Within PBEsol ΔSCF on r²SCAN+rVV10 geometries, a surface Ga atom (bonded to 3 N, and to Cl of the adsorbate; 0.1 Å below the adsorbate-free surface's top heavy atom; Ga-N 1.82 to 1.94 Å, Ga-adsorbate Cl 2.31 Å; one of 2 alike) beside intact adsorbed Si2Cl6 on pristine GaN (10-10) facet (surface concentration Γ = 1.01 nm⁻²) (remark: its lab check passed, but had no case like this; partly dissociated, with a bond stretched by over 18%; at best metastable, as a reacted form is lower) is found to have a Ga 2p3/2 CLS relative to the substrate component of 0.23 eV.

A surface Ga atom (bonded to 4 O, and to F of the adsorbate; 1.9 Å below the adsorbate-free surface's top heavy atom) beside reacted HF (split into F (on Ga) and H2O (with OH from the slab, with no bond to the surface)) on (010) β-Ga<sub>2</sub>O<sub>3</sub> hydroxylated to 5.8 bridging and 5.8 terminal OH/nm² (surface concentration Γ = 0.73 nm⁻²) was studied in HSE06 ΔSCF on r²SCAN+rVV10 geometries (remark: its lab check passed, but had no case like this; other products may be lower), where its Ga 2p3/2 CLS relative to the substrate component equals 0.36 eV.